DFT results

Q: What does DFT (PBEsol) give for monoclinic Sn₄S₂SeTe in No. 6?
A: The volume per atom is 26.5 Å³/atom.

Task: estimate the PBE+D3(BJ) result for monoclinic zirconium tin sulfide (ZrSnS₄) in No. 12.
Answer: volume per atom 22.4 Å³/atom

Q: What does MACE-MPA-0 (machine-learned potential) give for Al2PAs in P-4m2?
A: The volume per atom is 21.9 Å³/atom.

Q: What does DFT (PBE) give for tetragonal Sn₄TeSSe₂ in No. 123 (2 + 2 superlattice) (remark: doubtful: differences from other cells or methods may come from unequal k-meshes, smearings or other settings)?
A: The volume per atom is 28.3 Å³/atom.